Simulation summary

Q: What does r2SCAN give for Y2Sc2Ga2O (I4/mmm, No. 139)?
A: The V_zz at the Y nucleus is 2.33 ×10²¹ V/m², the electric field gradient asymmetry η at the yttrium nucleus is 0.00, the V_zz at the Sc nucleus is -2.41 ×10²¹ V/m², the electric field gradient asymmetry η at the scandium nucleus is 0.30, the absolute value of the nuclear quadrupole coupling constant of scandium is 12.8 MHz and the highest NQR transition frequency for Sc is 2.73 MHz.